{"compound": "LaF₃", "space_group": "#62", "system": "uniaxial strain ∥ [100]: -0.5%", "method": "GGA-PBE", "longest La–neighbour distance in the first coordination sphere [angstrom]": 2.572, "average Poisson strain [%]": 0.221}
{"compound": "NaLaZr2O6", "space_group": "Imm2", "method": "GGA-PBEsol", "longest La–neighbour distance in the first coordination sphere [angstrom]": 2.443}
{"compound": "Ba2LaNbO6", "space_group": "C2/m", "system": "-1.5% biaxial strain in the (010) plane", "method": "r²SCAN", "longest La–neighbour distance in the first coordination sphere [angstrom]": 2.381, "ε_⊥ (normal to the (010) plane) [%]": 1.344}
{"compound": "double perovskite TiLa₂MgO₆", "system": "uniaxial strain ∥ [100]: +1.6%", "method": "GGA-PBEsol", "longest La–neighbour distance in the first coordination sphere [angstrom]": 2.795, "average Poisson strain [%]": -0.513}
{"compound": "CuLaRbO₃", "space_group": "#44", "system": "pressurized to 6 GPa", "method": "GGA-PBEsol", "longest La–neighbour distance in the first coordination sphere [angstrom]": 2.670, "(V − V_0)/V_0 [%]": -5.308}
{"compound": "V₂La₂O₉", "space_group": "#12", "system": "pressurized to 5 GPa", "method": "GGA-PBEsol", "longest La–neighbour distance in the first coordination sphere [angstrom]": 2.605, "(V − V_0)/V_0 [%]": -3.424}
{"compound": "LaAlRu", "space_group": "Imma", "system": "+2.25% biaxial strain in the (001) plane", "method": "GGA-PBE", "longest La–neighbour distance in the first coordination sphere [angstrom]": 2.763, "ε_⊥ (normal to the (001) plane) [%]": -2.109}
{"compound": "La2TiO5", "space_group": "Pnma", "system": "-2% biaxial strain in the (001) plane", "method": "GGA-PBEsol", "longest La–neighbour distance in the first coordination sphere [angstrom]": 2.550, "ε_⊥ (normal to the (001) plane) [%]": 2.653}